{"compound": "Pb2ZnSe2Te", "space_group": "#119", "method": "AM05", "remark": "doubtful: the gap is so narrow that the bands may be inverted", "electron effective mass [m0]": 0.91}